Simulation summary

Formula, Symmetry, Theory, G [GPa], Tensile modulus [GPa], lab value
intermetallic Fe2Co2Al7, R-3m, r2SCAN, 58, 148, -
FeGaGe (iron gallium germanide), Fddd, r2SCAN, 57, 140, -
ordered Sb2Se2.25S0.75, P-1, r2SCAN+rVV10, 14, 35, -
BaSrCeHfO6, P-1, r2SCAN, 64, 166, -
NaPt6Ge4 (sodium platinum germanide), P-6m2, PBEsol, 39, 108, -
Magnéli phase V5O9, P-1, r2SCAN+U, 91, 236, -
Ge2MoO6, C2/c, r2SCAN+U, 50, 125, -
MgSi7P10, P1, r2SCAN, 33, 80, -
TiPo, P63/mmc, r2SCAN, 28, 72, -
intermetallic Cu2Au5, I4/mmm, r2SCAN, 24, 67, -
MgZrN2 (magnesium zirconium nitride), I41/amd, r2SCAN, 143, 345, -
filled skutterudite CeFe4P12, Im-3, r2SCAN, 145, 339, -
NaFe4B4 (sodium iron boride), P42/n, r2SCAN, 107, 256, -
Bi(SO4)F, C2/m, r2SCAN, 17, 47, -
SrB2S4, P21/c, r2SCAN, 28, 71, -
Nb3Al2, P4/mbm, r2SCAN, 104, 258, -
Ti2PbC MAX phase, -, PBEsol, 83, 205, -
tetragonal zircon BiVO4, -, r2SCAN, 38, 103, -
intermetallic Ti4Ir3, I4/mmm, r2SCAN, 85, 225, -
LaPt2Si2 (lanthanum platinum silicide), I4/mmm, r2SCAN, 42, 114, -
HfZr2N4 (hafnium zirconium nitride), Cmcm, r2SCAN, 119, 305, -
Li2SiS3, Cmc21, r2SCAN, 19, 49, -
Ba3Rh, Immm, r2SCAN, 8, 20, -
cubic diamond (C), -, r2SCAN+rVV10, 550, 1175, "shear modulus 536 GPa (diamond, Voigt average of single-crystal constants), Young's modulus 1000 GPa (diamond)"
AgZn2AlO4, I-42m, r2SCAN, 33, 92, -
intermetallic Y3Pd, Pnma, r2SCAN, 19, 51, -
LaNiGa, Pnma, r2SCAN, 27, 73, -
AlSi6P, R3m, r2SCAN, 61, 149, -
TiNbB2 (titanium niobium boride), Amm2, r2SCAN, 198, 468, -
intermetallic MnAl3, I4/mmm, r2SCAN, 72, 166, -
CaTeO3, P21, r2SCAN, 20, 49, -
LiPtH3 (lithium platinum hydride), Pm-3m, r2SCAN, 39, 104, -